Task: estimate the DFT (r2SCAN) result for Rh8Fe (I4/mmm).
Answer: total magnetic moment per atom 0.2 μ_B/atom

Task: estimate the PBEsol+SOC result for CrVHfN3 (No. 156).
Answer: total magnetic moment per atom 0.4 μ_B/atom